Formula	Case	Functional	Hirshfeld charge on the Ir in the first product [e]	C-H distance (new bond in the second product) [Å]	C-H Mayer bond order (new bond in the second product)	Hirshfeld charge on the C in the second product [e]
gas-phase abstraction Ir(acac)(cod) + CH3 → Ir(cyclo[CH2CH2CHCHCH2CHCHCH])(acac) + CH4	acac: acetylacetonate, cod: 1,5-cyclooctadiene	ωB97X-D3(BJ)	0.20	1.10	1.00	-0.17